wurtzite-kesterite Ag2ZnSiS4, pressure: 1.5 GPa; PBEsol+D3; average electron effective mass: 0.20 mₑ
C20H17ClN2O4 [P1], at 3 GPa; rVV10 (remark: doubtful); average electron effective mass: 5.15 mₑ
Rb2SiAsP [Ima2]; PBEsol+D3; average electron effective mass: 0.57 mₑ
C2H5F6N2Sb [P21/c, no. 14]; rVV10; average electron effective mass: 1.39 mₑ
Al3 As1 Ga2 Sb4 [Cm, no. 8], under uniaxial strain of -2% in the [010] direction; mBJ (remark: doubtful); average electron effective mass: 0.19 mₑ
Ag2 Ba1 Nb2 O7 [I4/mmm, no. 139]; DFT-LDA; average electron effective mass: 0.49 mₑ
KInF3 [R-3]; r2SCAN meta-GGA; average electron effective mass: 0.92 mₑ
Cs3 Nb1 O4 [Imm2, no. 44]; DFT (PBEsol); average electron effective mass: 0.53 mₑ